Computed values

When Al on Hf's site next to Nb on Hf's site in monoclinic HfO2 (P21/c) (charge -1, spin 1/2, about C1 symmetry, nucleus: Nb with 7 O at 2.02 to 2.25 Å, part of the defect and with the most spin) is calculated with r2SCAN on HSE06 geometries, the N↑ − N↓ in the atom's Voronoi cell is 0.730 electrons.